DFT results

crystal & symmetry & system & method & remark & result & experiment \\
\hline
GeSi2N4 (010) surface & P21/m, no. 11 & slab thickness = 7.4 Å & DFT (PBEsol) & - & surface energy σ 2.6 J m⁻² & - \\
In3P2As (11-20) surface & P3m1, no. 156 & slab thickness = 8.3 Å & HSE06@PBE & - & calculated band gap 1.8 eV & - \\
FeMnLi2O4 & Pmm2, no. 25 & - & DFT (PBEsol) & - & lattice parameter a 2.779 Å; cell parameter along the b axis 4.035 Å; lattice parameter c 5.820 Å & - \\
ordered Sn0.5Ge0.5 & Imm2, no. 44 & In incorporated on the Sn sublattice (site 1 of 5), 10% In doping & SCAN & doubtful & DOS near EF (about ±0.4 eV) 0.155 states/eV per atom & - \\
Mg4S2SeTe & Cmmm & - & B3LYP & - & calculated maximum gap around the Fermi energy 2.247 eV; calculated electronic gap between occupied and empty levels 2.247 eV & - \\
alpha-cristobalite GeO2 & P41212 & (001) surface, 5.5 Å film & PBE+D3(BJ) & - & electron affinity χ 5.9 eV & - \\
monoclinic AlGaO3 (100) surface & - & slab thickness = 17.7 Å & DFT (PBEsol) & - & E_vac − E_VBM 7.1 eV & - \\
Pd2CaSi2 & I4/mmm, no. 139 & neutral vacant Si site, 25-atom supercell, referenced to the pure elements & DFT (PBEsol) & - & energy of formation 2.1 eV & - \\
Nb (niobium metal) & - & (111) surface plane, slab thickness = 5.6 Å & DFT (r2SCAN) & - & calculated band gap 0.0 eV & bulk Nb (Im-3m): band gap 0 eV (a metal, no gap) \\
CuAl2-type RhZr2 & - & - & AM05 & - & DOS near EF (about ±0.4 eV) 1.255 states/eV per atom & - \\
NiPtCo2 & Pmmm, no. 47 & - & SevenNet-0 (machine-learned potential) & - & G_VRH 77.85 GPa; Hill-averaged Young's modulus 211.4 GPa; ν (Hill average) 0.357 & - \\
ordered InP0.5Sb0.5 (11-20) surface & P3m1, no. 156 & slab thickness = 8.7 Å & DFT (PBEsol) & - & average nearest-neighbour interatomic distance 2.592 Å; slab thickness between the outermost nuclei 7.643 Å; closest atom–atom distance 2.500 Å & - \\